Computed values

silicon(IV) oxide (No. 141) by LDA -> calculated band gap 5.73 eV; vs expt.: SiO2 (phase not stated): band gap = 9.0 eV (300 K)